insertion of AlCl into the H₃Si–SiH₃ bond by MP2 (Psi4) -> singlet–triplet gap of the inserting species 268.63 kJ/mol
insertion of B(OCH₃) into the H₃C–SiH₃ bond by CCSD(T) (PySCF, basis: def2-TZVPD) -> singlet–triplet gap of the inserting species 286.50 kJ/mol
insertion of BF into the H₃C–SiH₃ bond by CCSD(T) (Psi4, basis: def2-TZVPD) -> singlet–triplet gap of the inserting species 345.02 kJ/mol
the insertion of B(OH) into H3C-SiH3 by CCSD(T) (Psi4, basis: cc-pV(T+d)Z) -> singlet–triplet gap of the inserting species 294.69 kJ/mol
the insertion of SiF(OH) into H3Si-GeH3 by ωB97M-V (Psi4, def2-TZVPD, basis: jun-cc-pV(T+d)Z) -> singlet–triplet gap of the inserting species 320.77 kJ/mol
the insertion of GeH(NH2) into H3C-SiH3 by MP2 (PySCF, basis: jun-cc-pV(Q+d)Z) -> singlet–triplet gap of the inserting species 193.05 kJ/mol
the insertion of Al(SiH3) into H3C-SiH3 by CCSD(T) (PySCF, basis: cc-pV(T+d)Z) -> singlet–triplet gap of the inserting species 138.36 kJ/mol
the insertion of GaF into H3Si-SiH3 by MP2 (PySCF) -> singlet–triplet gap of the inserting species 391.60 kJ/mol
insertion of SiHCl into the H₃Si–SiH₃ bond by HSE06 (PySCF) -> singlet–triplet gap of the inserting species 121.17 kJ/mol
insertion of GeClBr into the H₃C–SiH₃ bond by ωB97M-V (PySCF) -> singlet–triplet gap of the inserting species 260.63 kJ/mol